DFT results

According to r²SCAN, Sr$_{5}$Mg$_{4}$Al (space group P4/mmm) has a λ$_{dip}$ (reflectance) of 660 nm and a reflectance at the dip of 53 %. At the r2SCAN+rVV10 level, Sn$_{5}$Se$_{7}$ (space group C2/m) shows a 5s-projected local density of states at the Fermi level per eV per tin atom of 0.13, a 5p-projected local density of states at the Fermi level per eV per tin atom of 0.040 and a 4p-projected local density of states at the Fermi level per eV per selenium atom of 0.18. At the r²SCAN level, MgPdF4 (space group Cmmm) shows an electron DOS mass m$_{de}$ of 5.0 m₀, a conduction band effective density of states N$_{c}$ at 300 K of 2.8e+20 cm^-3, an energy offset of the next same-spin conduction band of 0.20 eV, an effective hole mass of 6.8 m₀, a density of states effective mass of holes of 8.6 m₀ and a hole effective density of states (Nv) at 300 K of 6.3e+20 cm^-3. At the r²SCAN level, Ni$_{15}$RhAl$_{4}$ (space group P4/mmm) shows a ρλ along the worst axis of 20.2 ×10⁻¹⁶ Ω m² and a spin polarization of the current of 17 %. At the r²SCAN level, Hf$_{3}$Fe$_{2}$Ni (space group P4/mmm) shows a nearest-neighbour Hf–Fe distance of 2.69 angstrom and a nearest-neighbour Hf–Ni distance of 2.75 angstrom. According to r2SCAN shifted to the HSE06 gap, Pr$_{3}$NS$_{3}$ (space group Pnma) has a refractive index for 589 nm light polarised parallel to the a-axis of 2.75, a b-axis refractive index at 589 nm of 2.75 and a refractive index n$_{c}$ at 589 nm of 2.74. At the r2SCAN+rVV10 level, Ge$_{3}$As$_{2}$Te$_{6}$ (space group R3m) shows an ε′(633 nm) of -16 and an imaginary relative permittivity (2nk) at 633 nm of 48. According to r²SCAN, VMoAs4 (space group Cm) has an absolute value of eQV_zz/h at the molybdenum nucleus of 3.02 MHz and a frequency of the uppermost Mo NQR line of 0.829 MHz. At the r²SCAN level, YFe$_{6}$Sn$_{6}$ (space group P6/mmm) shows a 4d-projected local density of states at the Fermi level per eV per yttrium atom of 0.77, a 3d-projected local density of states at the Fermi level per eV per iron atom of 0.55, a 5s-projected local density of states at the Fermi level per eV per tin atom of 0.038 and a 5p-projected local density of states at the Fermi level per eV per tin atom of 0.17. According to r²SCAN, LaRh2Al3 (space group P6/mmm) has a 3p orbital population per Al atom (occupied states) of 2.1 and a centre of gravity of the occupied Al 3p states with respect to the Fermi energy of -3.43 eV. At the r²SCAN level, Sc$_{2}$MgPt$_{3}$ (space group P4/mmm) shows a 3d orbital population per Sc atom (occupied states) of 1.8, a centre of gravity of the occupied Sc 3d states with respect to the Fermi energy of -3.14 eV, a 5d orbital population per Pt atom (occupied states) of 9.1 and a centre of gravity of the occupied Pt 5d states with respect to the Fermi energy of -3.68 eV. According to r²SCAN, NiRu$_{3}$P$_{2}$ (space group Pmc2$_{1}$) has a ρλ along the worst axis of 22.2 ×10⁻¹⁶ Ω m². At the r²SCAN level, YbAsS (space group Pnma) shows a ρλ along the worst axis of 432 ×10⁻¹⁶ Ω m². According to r2SCAN+rVV10 shifted to the HSE06 gap, Cs$_{6}$Po$_{2}$Se (space group Immm) has a refractive index for 589 nm light polarised parallel to the a-axis of 2.11, a b-axis refractive index at 589 nm of 2.12 and a refractive index n$_{c}$ at 589 nm of 2.11. At the r2SCAN+rVV10 level, AgV$_{2}$Te$_{4}$ (space group I4$_{1}$/amd) shows a shear modulus G of 10.7 GPa, a modulus of elasticity of 30.3 GPa, a Poisson's ratio (μ) of 0.41, a ρ of 6.37 g/cm³, an inverse volume compressibility of 57.0 GPa and a universal anisotropy of 1.6. At the r²SCAN level, Ba3Al2HfO8 (space group P-3m1) shows a formation enthalpy of -3.33 eV/atom.